Computed values

HSE06 run on Sr6Ca2N4Se (R3m) finished: excess enthalpy over a mechanical mixture of F-43m Ca8N4Se and F-43m Sr8N4Se = 0.735 meV atom⁻¹
HSE06 run on Sr3Ca5N4Se (Cm) (remark: doubtful: the cell and its end members may not have kept one structure) finished: excess enthalpy over a mechanical mixture of F-43m Ca8N4Se and F-43m Sr8N4Se = -10.42 meV atom⁻¹
PBEsol run on Sr5Ca3N4Se (Cm) (remark: doubtful: the cell and its end members may not have kept one structure) finished: excess enthalpy over a mechanical mixture of F-43m Ca8N4Se and F-43m Sr8N4Se = -17.61 meV atom⁻¹